First-principles data

CsReCl6 (R-3), (11-20) facet, 14.0 Å thin film by HSE12s → largest spin moment on one atom 1.437 μB
In7PAs4Sb2 (R3m), neutral In vacancy (site 7 of 7), 42-atom simulation cell by BEEF-vdW (remark: doubtful: the moment doesn't fit the electron count, so bands are partly filled on this k-mesh) → net spin moment of the cell 1.567 μB, largest spin moment on one atom 0.305 μB